Simulation summary

* cubic Ga<sub>3</sub>AlP<sub>4</sub> (space group No. 215), substitutional Fe impurity at the Ga site (Fe<sub>Ga</sub>), alloy with an ordered atomic arrangement: DFT-r2SCAN distance from the Fe atom to its nearest neighbour, P (charge 0) 2.34 Å, displacement of the Fe atom from the lattice site (charge 0) 0.00 Å, distance from the Fe atom to its nearest neighbour, P (charge -1) 2.33 Å, displacement of the Fe atom from the lattice site (charge -1) 0.00 Å, distance from the Fe atom to its nearest neighbour, P (charge -2) 2.28 Å, displacement of the Fe atom from the lattice site (charge -2) 0.00 Å